Simulation summary

With r2SCAN+U, we obtain for PbFeCr2F8 (space group P-1, triclinic) a mean electron mass of 0.88 m_e.